When antipolar orthorhombic (Pbca) HfO2 with N on 3.12% of the anion sites and H on 3.12% of the anion sites (Hf32O60N2H2 supercell, zero stress) is calculated with r2SCAN+rVV10, the mean Bader charge on Hf atoms is 2.71 e, the mean Bader charge on O atoms is -1.37 e, the mean Bader charge on N atoms is -1.73 e and the mean Bader charge on H atoms is -0.65 e.
When O-deficient orthorhombic Pca2_1 Hf0.5Zr0.5O2 with uncompensated vacancies on 1.56% of the O sites (lattice-matched to the polar phase's (001) plane under +2% biaxial strain, own minimum-energy orientation, cation disorder from a single Hf16Zr16O63 SQS) is calculated with r2SCAN+rVV10, the mean Bader charge on Hf atoms is 2.73 e, the mean Bader charge on Zr atoms is 2.62 e and the mean Bader charge on O atoms is -1.36 e.